- solid Zn(C8H14NO)2 (C8H14NO has SMILES CCCN=C(C)C=C(C)[O-]), molecular C2 phase with a 2-formula-unit primitive cell: rev-vdW-DF2 lowest Γ-point optical phonon wavenumber 26 cm^-1
- non-crystalline HfO₂ layer over a non-crystalline InGa₃Zn₂O₈ underlayer, added N atom (bonded to 2 Ga at 1.90 to 1.99 Å, 1 Zn at 1.95 Å and 1 Hf at 2.39 Å; 0.7 Å into the amorphous InGa3Zn2O8 from the interface) at an O vacancy with 2 N in place of 2 O beside it (charge 0; 0.2 Å into the amorphous InGa3Zn2O8 from the interface) in a stack: r2SCAN ΔSCF on HSE06 geometries (remark: atoms' shifts narrowly missed their lab check; one small model of the interface; includes a wider rearrangement of the stack; atoms move off their sites) N 1s core level to amorphous InGa₃Zn₂O₈ VBM energy separation (calibrated to one measured peak) 394.99 eV
- cubic platinum dialuminide [Fm3̄m], substitutional Zn impurity at the Pt site (ZnPt), Δμi ≤ 0 and vacancy E_f ≥ 0 as the only bounds on the rich limits, no limits from other compounds: RPBE on r2SCAN geometries (remark: not checked against measurements) dissolution energy of Zn from bulk Zn (Pt-rich) 2.47 eV, dissolution energy of Zn from bulk Zn (Al-rich) -0.16 eV
- low-density amorphous InGaZnO₄ (5.24 g/cm³), O vacancy (charge +1; the missing O was bonded to 1 In, 2 Ga and 1 Zn; nearest metals Ga at 1.8 Å, Ga at 1.9 Å, In at 2.7 Å, Zn at 2.9 Å and Zn at 3.7 Å): HSE06 hybrid DFT (remark: not checked against measurements; a learned potential made the glass) relative energy referenced to the average of the two adjacent charge states (if positive, not stable at any Fermi level) 1.93 eV